Simulation summary

Formula & Space group & Method & Result \\
\hline
hexagonal rhenium diboride & - & r2SCAN & free-carrier plasma energy without interband screening 6.19 eV; lowest bare plasma energy over all polarisations 4.59 eV; lowest plasmon energy 1.58 eV; threshold photon energy ħω_ib for interband absorption 1.69 eV; width of the transparent window on the high-energy side of the plasmon 0.11 eV; solar absorptance αs (opaque) 51 % \\
GdInBr6 & C2 & r2SCAN+rVV10 & valence band edge splitting ΔEv between spin channels 0.05 eV; opposite-spin conduction band edge above the CBM 0.04 eV \\